Computed values

Task: estimate the r2SCAN result for a Si dangling bond (backed by three Si, a centre of the Pb family) with N in place of the Si near the interface of SiO2 on Si(110) (0.8 Å into the Si from interface 2) (remark: one site in one model; shallow levels aren't counted).
Answer: defect charge stable across the Si bandgap 0.00 e